First-principles data

DFT (r2SCAN) predicts that a neutral antimony vacancy defect (v_{Sb}) in In3SbSe2 in I4/mmm, no. 139 (30-atom simulation cell) has a N(E) within ~0.4 eV of EF of 0.268 states/eV per atom.
vdW-DF2 predicts that iron-site ruthenium (Ru_{Fe}) in V2MoFe in Fm-3m, no. 225 (1 out of 8) has a N(E) within ~0.4 eV of EF of 0.849 states/eV per atom.
r2SCAN+SOC predicts that Ba3Cu4P4 in P-3m1, no. 164 has a N(E) within ~0.4 eV of EF of 0.405 states/eV per atom.
DFT (r2SCAN) gives Hf6Zr2C4N in C2/m, no. 12 (remark: doubtful: the average over energy may be far from the value at the Fermi level itself, and can even change the other way) a N(E) within ~0.4 eV of EF of 0.337 states/eV per atom.